Calculated properties

We ran r2SCAN+rVV10 on tetragonal lithium gallium aluminum telluride (Li2GaAlTe4) (space group I-4) and found that its Ga-site V_zz is 0.29 ×10²¹ V/m², its η_Q(Ga) is 0.00, its absolute value of the nuclear quadrupole coupling constant of gallium is 1.20 MHz, its Ga NQR frequency ν_NQR (highest line) is 0.599 MHz, its Al-site V_zz is 0.20 ×10²¹ V/m² and its η_Q(Al) is 0.00. When Ti2P (space group I4/mmm) is calculated with r2SCAN, the computed energy band gap is 0.00 eV.